Calculated properties

transition-state theory on RPBE-D3(0) on r²SCAN+rVV10 geometries gives one Cl atom on free-standing graphene bearing a 21.8° tilt boundary built from pentagons and heptagons (remark: not checked against measurements; bonds of the sheet break open; a lower site may be missing; the atom probably desorbs more easily than it passes; rough, by a factor of ten or more; no tunnelling) a log10 of the rate constant in s⁻¹ for crossing the barrier through the sheet from the landing site at 25 °C of -128.8 and a log10 of the rate constant in s⁻¹ for crossing the barrier through the sheet from the landing site at 400 °C of -50.7.